Computed values

gas-phase dissociative electron attachment e⁻ + ZnEt(NH2) → Zn(NH2)⁻ + C2H5 / ωB97M-V//ωB97X-D3(BJ) (remark: not checked against measurements) / thermochemical threshold energy at 0 K: 1.78 eV
3C-SiC, C-site Pt, q = +2, without phonon-carrier scattering / HSE06 (partly with r2SCAN force constants) + T-matrix and Boltzmann transport (remark: the same calculation in r2SCAN missed its lab check on dopants that give free carriers; the defect's scattering is probably a little low; rough, as it's largely extrapolated to long waves; from a small supercell, whose images affect the defect strongly) / lattice thermal conductivity at 300 K (1e21 defects/cm³): 40.2 W/(m K)
O interstitial in low-density amorphous InGaZnO₄ (4.75 g/cm³), site of a peroxide dumbbell at defect charge 0, one O lying 1.92 Å from Zn and 2.20 Å from In, its partner 2.14 and 2.31 Å from two In atoms / r2SCAN (remark: a learned potential made the glass; not checked against measurements, and a related check on crystals missed; a single hole may be bound too weakly; one site in one model; includes a lasting rearrangement of the glass) / transition level below conduction band (0/-1): 0.33 eV / transition level below conduction band (-1/-2): 1.00 eV / transition level above valence band (0/-1): 1.28 eV / transition level above valence band (-1/-2): 0.61 eV
β-Si₃N₄ (No. 176), Si-site Cd, M_tot = 2 μ_B at q = 0, M_tot = 1 μ_B at q = -1 / r2SCAN (remark: the spin is unsure; from an extrapolated curve; such barriers missed their lab check, and real ones can be far lower) / classical capture barrier from the configuration-coordinate curves (hole capture at charge -1): 0.00 eV / Marcus capture barrier (hole capture at charge -1): 0.00 eV
H/Si(001)-(2×1), H-covered everywhere but the reaction site, reaction SiH2I2(g) → SiH2I* + I* (dissociative adsorption) at the two atoms of one dimer (bare Si and bare Si), periodic surface cell, 2.36 nm² / r2SCAN+rVV10 / zero-point correction to the adsorption energy before reaction: 0.01 eV / zero-point correction to the reaction energy (from the separated reactants to the product): 0.03 eV
amorphous In-Ga-Zn oxide (In:Ga:Zn = 2:1:1), O atom (bonded to 1 Ga and 2 Zn; 1.49 Å from the defect) at interstitial H (charge -1; as a hydroxyl; nearest metals Ga at 2.4 Å, Zn at 2.5 Å, In at 2.6 Å, Zn at 2.7 Å and Ga at 3.1 Å) / LAK on r2SCAN geometries (remark: such values missed their lab check; a learned potential made the glass; metals trap two of the electrons, and in HSE06 such forms are almost never as stable as charge +1; includes a lasting rearrangement of the glass) / quadrupole coupling C_Q of ¹⁷O: 3.52 MHz
O vacancy near the Al₂O₃/cation-terminated In₀.₅Ga₀.₅As(001) interface, 0.1 Å into the In0.5Ga0.5As from interface 1, the upper cation-terminated (001) face of In0.5Ga0.5As against Al2O3, total charge 0, reaction: the O vacancy + H2 → 2 H on its cations / HSE06 (remark: one path at one site in one model; an end point may not be fully relaxed; not checked against measurements) / energy of the initial state relative to the neutral site alone and H2 in the gas: 0.09 eV / energy of the transition state relative to the neutral site alone and H2 in the gas: 2.11 eV / energy of the final state relative to the neutral site alone and H2 in the gas: 1.28 eV
Ru in place of one Si atom 2.7 Å below the Si-terminated hexagonal MoSi2(10-11) surface / RPBE on rescaled rev-vdW-DF2 geometries (remark: the same calculation in rev-vdW-DF2 missed its lab check on pure metals) / substitution energy (Ru taken from solid Ru, Si returned to solid Si): 1.40 eV / segregation energy (from the like site 4.5 Å deep, negative if this site is favored): -0.65 eV
amorphous In-Ga-Zn oxide (In:Ga:Zn = 2:2:1), Zn atom (bonded to 4 O; 3.14 Å from the defect) at interstitial H (charge +1; as a hydroxyl; nearest metals In at 2.6 Å, In at 2.8 Å, In at 2.9 Å, In at 3.0 Å and Ga at 3.1 Å) / LAK on r2SCAN geometries (remark: such values missed their lab check; a learned potential made the glass) / quadrupole coupling C_Q of ⁶⁷Zn: 25.7 MHz
amorphous In-Ga oxide (In:Ga = 3:1), O atom (bonded to 3 In; 3.41 Å from the defect) at interstitial H (charge -1; as a hydroxyl; nearest metals In at 2.5 Å, In at 2.7 Å, In at 2.7 Å, In at 2.7 Å and In at 2.8 Å) / HSE06 on r2SCAN geometries (remark: such values missed their lab check; a learned potential made the glass; it may ionize in a larger cell; metals trap two of the electrons, and in HSE06 such forms are almost never as stable as charge +1) / quadrupole coupling C_Q of ¹⁷O: 6.88 MHz
the gas-phase dissociative ionization e⁻ + SnHCl2 → SnCl2⁺ + H + 2 e⁻ / r2SCAN-D4//ωB97X-D3(BJ) (remark: not checked against measurements) / thermochemical threshold energy at 0 K: 10.95 eV
zincblende GaAs (No. 216), antisite Ga on the As sublattice, charge -1, spin 1/2, about C3v symmetry, nucleus: Ga with 4 Ga at 2.38 to 2.55 Å, part of the defect and with the most spin / r2SCAN on HSE06 geometries (remark: the isotropic part lacks core polarization; in a test radical the isotropic part was over 25% off the all-electron value) / isotropic ⁶⁹Ga hyperfine coupling a: -90.6 MHz / axial ⁶⁹Ga hyperfine coupling b (A∥ = a + 2b): 67.7 MHz
5-ML WS₂ with AbA/BcB/AbA/CaC/AbA interlayer registry, site letters run upward through the stack, cations lowercase and anions uppercase / optB86b-vdW (remark: not checked against measurements) / valence band maximum relative to the vacuum above: -5.316 eV / conduction band minimum relative to the vacuum above: -4.217 eV
amorphous In2O3, O atom (bonded to 4 In; 2.71 Å from the defect) at an O vacancy holding one H (charge +1; as H on metal; the missing O was bonded to 4 In; nearest metals In at 2.0 Å, In at 2.1 Å, In at 2.4 Å, In at 2.4 Å and In at 3.7 Å) / r2SCAN (remark: such values missed their lab check; a learned potential made the glass) / quadrupole coupling C_Q of ¹⁷O: 2.10 MHz / field-gradient asymmetry η: 0.87
rock salt AlN with O on 12.5% of the anion sites and compensating vacancies on 4.17% of the cation sites, stress-free, Al46N42O6 cell / r2SCAN+rVV10 (remark: not checked against measurements) / lattice constant a: 4.025 Å
aqueous cleavage of the B-N bond of B(OH)2-NHB(NH2)2 (a cluster model of boron nitride) by OH⁻, explicit solvation by 3 further H2O, 1 mol dm⁻³ etchant, by an associative mechanism / r2SCAN-D4/SMD//B3LYP-D4 (remark: this method missed its lab check) / Gibbs energy barrier at 25 °C (largest rise from the reactants or any minimum reached first): 56.8 kJ/mol / log10 of the Eyring rate per bond in s⁻¹ (25 °C, 1 mol/L of etchant): 2.8